{"compound": "TiFeSi", "space_group": "Pnma", "system": "neutral Fe vacancy, 24-atom cell", "method": "r2SCAN+rVV10", "N(E) within ~0.4 eV of EF [states/eV per atom]": 0.537}
{"compound": "monoclinic Pb2Sn2SeTe3(010) surface", "space_group": "C2/m, no. 12", "system": "11.1 Å film", "method": "PET-OMat-S (machine-learned potential)", "γ_surf [J m-2]": 0.33}
{"compound": "TiFe4In", "space_group": "F-43m", "method": "DFT (LDA)", "remark": "doubtful", "N(E) within ~0.4 eV of EF [states/eV per atom]": 0.881, "electron spin polarization in an energy window around EF [%]": -7.32, "highest spin moment of any atom [μB]": 1.775}
{"compound": "ZrGa2-type TiAl2", "method": "DFT-HSE06", "N(E) within ~0.4 eV of EF [states/eV per atom]": 0.323}
{"compound": "monoclinic Ag3Te", "space_group": "C2/m, no. 12", "system": "neutral Te vacancy, 32-atom cell, Te-rich", "method": "DFT-HSE06", "remark": "doubtful: it includes the strain energy of another functional's geometry", "energy of formation [eV]": 0.69}
{"compound": "trigonal UCu2As2", "space_group": "P-3m1, no. 164", "system": "neutral As-on-Cu antisite defect, 30-atom cell", "method": "rVV10", "N(E) within ~0.4 eV of EF [states/eV per atom]": 0.831, "electron spin polarization in an energy window around EF [%]": 76.69, "cell spin magnetic moment [μB]": 12.01, "highest spin moment of any atom [μB]": 1.817}
{"compound": "monoclinic Ag4Ga3", "space_group": "Cm, no. 8", "method": "DFT-r2SCAN", "a [Å]": 5.116, "lattice parameter b [Å]": 2.975, "length of lattice vector c [Å]": 15.80, "volumetric mass density [g/cm^3]": 8.898, "mean NN distance [Å]": 2.796, "average distance between Ga and its 12 nearest neighbours [Å]": 2.878}
{"compound": "rhombohedral Ga7Te10", "space_group": "R32, no. 155", "method": "DFT-HSE06", "theoretical maximum gap around the Fermi energy [eV]": 1.616, "theoretical E_LUMO − E_HOMO [eV]": 1.616}
{"compound": "CaAgCu4", "space_group": "I-4m2", "method": "DFT-PBEsol", "mean atomic volume [Å^3/atom]": 14.6}
{"compound": "trigonal Cd2Zn4S3Se3", "space_group": "P3m1, no. 156", "system": "neutral Zn-on-Se antisite defect (site 1 of 3), 48-atom cell, from the pure elements", "method": "optB88-vdW", "remark": "doubtful: it includes the strain energy of another functional's geometry", "energy of formation [eV]": 4.80}
{"compound": "trigonal InAl3P2Sb2(11-20) surface", "space_group": "P3m1, no. 156", "system": "6.3 Å film", "method": "r2SCAN+D3(BJ)+SOC", "remark": "doubtful: it includes the strain energy of another functional's geometry", "γ_surf [J m-2]": 0.76}
{"compound": "SrVO3", "space_group": "P21/m", "system": "(010) surface, 7.9 Å film", "method": "HLE17", "remark": "doubtful", "magnetization M [μ_B/atom]": 0.00}
{"compound": "orthorhombic La2TaN3O(100) surface", "space_group": "Immm, no. 71", "system": "4.0 Å film", "method": "HISS", "CBM depth below vacuum [eV]": 1.09}
{"compound": "tetragonal CaRu2P2", "space_group": "I4/mmm, no. 139", "system": "neutral Ca vacancy, 25-atom cell, from the pure elements", "method": "r2SCAN+rVV10", "energy of formation [eV]": 3.43}
{"compound": "monoclinic AgGeSiP3(010) surface", "space_group": "Cm, no. 8", "system": "7.5 Å film", "method": "DFT-PBEsol", "CBM depth below vacuum [eV]": 5.11}
{"compound": "Sb2InS4Cl", "space_group": "P-1", "method": "DFT-PBEsol", "a [Å]": 3.833, "length of lattice vector c [Å]": 8.196, "average distance between S and its 3 nearest neighbours [Å]": 2.617}
{"compound": "rhombohedral NaTmS2(11-20) surface", "space_group": "R-3m, no. 166", "system": "3.9 Å film", "method": "DFT-PBEsol", "magnetization M [μ_B/atom]": 0.50}
{"compound": "ScCuOS", "space_group": "P4/nmm", "system": "(101) surface, 9.9 Å film", "method": "DFT-PBEsol", "γ_surf [J m-2]": 0.56}
{"compound": "triclinic AuCuSn3", "space_group": "P-1, no. 2", "method": "PET-OMat-S (machine-learned potential)", "Hill-averaged shear modulus GH [GPa]": 9.17, "VRH-averaged elastic modulus E [GPa]": 26.19, "VRH Poisson's ratio": 0.428, "longitudinal sound speed in the polycrystalline material [km s⁻¹]": 2.812, "vt (polycrystal) [km s⁻¹]": 0.997, "Debye characteristic temperature from elastic data [K]": 120.0}
{"compound": "tetragonal Ta5Fe", "space_group": "P4/mmm, no. 123", "method": "DFT-PBEsol", "magnetization M [μ_B/atom]": 0.06}
{"compound": "Cu2CdSiS2Se2", "space_group": "Fmm2", "system": "(110) surface, 13.9 Å film", "method": "DFT-r2SCAN", "VBM depth below vacuum [eV]": 5.59}
{"compound": "PtCuZn3", "space_group": "C2/c", "system": "(001) surface, 4.3 Å film", "method": "r2SCAN+SOC", "remark": "doubtful: it includes the strain energy of another functional's geometry", "γ_surf [J m-2]": 1.14}
{"compound": "PdAg3", "space_group": "P63/mmc", "method": "DFT-HSE06", "remark": "doubtful: it includes the strain energy of another functional's geometry", "ΔEf [eV/atom]": -0.10}
{"compound": "hexagonal-diamond Ge", "system": "B on a lattice site, 1 in 48", "method": "PET-OMat-S (machine-learned potential)", "ΔE_sub [eV]": 0.91}
{"compound": "L10 VIr", "space_group": "P4/mmm, no. 123", "method": "rev-vdW-DF2", "N(E) within ~0.4 eV of EF [states/eV per atom]": 1.077}
{"compound": "cubic Y2C(001) surface", "space_group": "Fd-3m, no. 227", "system": "7.7 Å film", "method": "DFT (LDA)", "theoretical VBM–CBM gap [eV]": 0.00, "expt.": "bulk Y2C (R-3m): band gap 0 eV (metallic, no gap)"}
{"compound": "tetragonal Sc3ZrSn2", "space_group": "P-4m2, no. 115", "system": "Hf at the Zr position, 1 in 4", "method": "DFT-HSE06", "remark": "doubtful: it includes the strain energy of another functional's geometry", "ΔE_sub [eV]": 0.29}
{"compound": "monoclinic FeBi2F8", "space_group": "C2/m, no. 12", "method": "DFT-r2SCAN", "highest spin moment of any atom [μB]": 3.530}
{"compound": "monoclinic Sr2ZnIn2", "space_group": "C2/m, no. 12", "system": "Mg at the Zn position, 1 in 6", "method": "DFT-HSE06", "N(E) within ~0.4 eV of EF [states/eV per atom]": 0.566}
{"compound": "Rb4ZnP2", "space_group": "R-3m", "method": "PET-MAD-S 1.6 (machine-learned potential)", "elastic modulus C44 [GPa]": 4.74, "highest zone-center phonon frequency of the computed cell [1/cm]": 417.6, "VRH Poisson's ratio": 0.319, "longitudinal sound speed in the polycrystalline material [km s⁻¹]": 2.944, "vt (polycrystal) [km s⁻¹]": 1.519, "Debye characteristic temperature from elastic data [K]": 150.2}
{"compound": "monoclinic Mg3Zn5S5Se3", "space_group": "Pm, no. 6", "system": "Li at the Zn position (site 4 of 5), 1 in 10", "method": "BLYP", "remark": "doubtful: it includes the strain energy of another functional's geometry", "ΔE_sub [eV]": 0.13}
{"compound": "cubic MgCu4Sn", "space_group": "F-43m, no. 216", "system": "Pb at the Sn position, 1 in 4", "method": "DFT-PBEsol", "N(E) within ~0.4 eV of EF [states/eV per atom]": 0.208}